{"compound": "non-crystalline Al2O3–ZrO2–HfO2 (39.9 mol% Al2O3, 30.8 mol% ZrO2, 29.4 mol% HfO2)", "method": "r2SCAN with HSE06's shift", "remark": "a learned potential made the glass", "calculated Tauc gap [eV]": 5.52, "refractive index at 633 nm": 1.903}
{"compound": "non-crystalline La2O3–HfO2–Sc2O3 (56.1 mol% La2O3, 37.4 mol% HfO2, 6.5 mol% Sc2O3)", "method": "r2SCAN with HSE06's shift", "remark": "a learned potential made the glass", "calculated Tauc gap [eV]": 5.19, "refractive index at 633 nm": 2.071}
{"compound": "amorphous Sn50In35Al15 oxide", "method": "r2SCAN with HSE06's shift", "remark": "a learned potential made the glass", "calculated Tauc gap [eV]": 2.40, "refractive index at 633 nm": 2.045}
{"compound": "non-crystalline ZrO2–SrO–Y2O3–Al2O3 (54.7 mol% ZrO2, 33.5 mol% SrO, 8.4 mol% Y2O3, 3.4 mol% Al2O3)", "method": "r2SCAN with HSE06's shift", "remark": "a learned potential made the glass", "calculated Tauc gap [eV]": 5.29, "refractive index at 633 nm": 1.989}
{"compound": "non-crystalline Nb2O5–Ta2O5–TiO2–SiO2 (30.8 mol% Nb2O5, 23.1 mol% Ta2O5, 35.4 mol% TiO2, 10.8 mol% SiO2)", "method": "r2SCAN with HSE06's shift", "remark": "a learned potential made the glass", "calculated Tauc gap [eV]": 4.23, "refractive index at 633 nm": 2.138}
{"compound": "non-crystalline ZrO2–Ta2O5 (80.2 mol% ZrO2, 19.8 mol% Ta2O5)", "method": "r2SCAN with HSE06's shift", "remark": "a learned potential made the glass", "calculated Tauc gap [eV]": 4.80, "refractive index at 633 nm": 2.192}
{"compound": "non-crystalline Ge34Te35Se31 (at.%)", "method": "r2SCAN with HSE06's shift", "remark": "a learned potential made the glass; this method failed a lab check: Tauc gap, between like materials", "calculated Tauc gap [eV]": 0.839}
{"compound": "non-crystalline HfO2–Y2O3–SiO2 (63.7 mol% HfO2, 27.4 mol% Y2O3, 8.9 mol% SiO2)", "method": "r2SCAN with HSE06's shift", "remark": "a learned potential made the glass", "calculated Tauc gap [eV]": 5.64, "refractive index at 633 nm": 1.983}
{"compound": "non-crystalline Nb2O5–Ta2O5 (50 mol% Nb2O5, 50 mol% Ta2O5)", "method": "r2SCAN with HSE06's shift", "remark": "a learned potential made the glass", "calculated Tauc gap [eV]": 4.27, "refractive index at 633 nm": 2.168}
{"compound": "non-crystalline HfO2–Sc2O3 (66.7 mol% HfO2, 33.3 mol% Sc2O3)", "method": "r2SCAN with HSE06's shift", "remark": "a learned potential made the glass", "calculated Tauc gap [eV]": 5.49, "refractive index at 633 nm": 2.102}
{"compound": "non-crystalline SiO2–P2O5–CaO (67.1 mol% SiO2, 17.6 mol% P2O5, 15.3 mol% CaO)", "method": "r2SCAN with HSE06's shift", "remark": "a learned potential made the glass", "calculated Tauc gap [eV]": 7.35, "refractive index at 633 nm": 1.483}
{"compound": "non-crystalline B0.67Mg0.33O0.64N0.46", "method": "r2SCAN with HSE06's shift", "remark": "a learned potential made the glass", "calculated Tauc gap [eV]": 5.08, "refractive index at 633 nm": 1.722}
{"compound": "non-crystalline HfO2–La2O3–BaO (67.5 mol% HfO2, 18.3 mol% La2O3, 14.2 mol% BaO)", "method": "r2SCAN with HSE06's shift", "remark": "a learned potential made the glass", "calculated Tauc gap [eV]": 5.34, "refractive index at 633 nm": 2.022}
{"compound": "non-crystalline Ge23Sb15Te53S9 (at.%)", "method": "r2SCAN with HSE06's shift", "remark": "a learned potential made the glass; this method failed a lab check: Tauc gap, between like materials", "calculated Tauc gap [eV]": 0.572}
{"compound": "non-crystalline ZrO2–HfO2–SiO2 (83 mol% ZrO2, 12 mol% HfO2, 5 mol% SiO2)", "method": "r2SCAN with HSE06's shift", "remark": "a learned potential made the glass", "calculated Tauc gap [eV]": 5.04, "refractive index at 633 nm": 2.181}
{"compound": "non-crystalline HfO2–Y2O3–La2O3–SiO2 (42.8 mol% HfO2, 20 mol% Y2O3, 17.9 mol% La2O3, 19.3 mol% SiO2)", "method": "r2SCAN with HSE06's shift", "remark": "a learned potential made the glass", "calculated Tauc gap [eV]": 5.59, "refractive index at 633 nm": 1.976}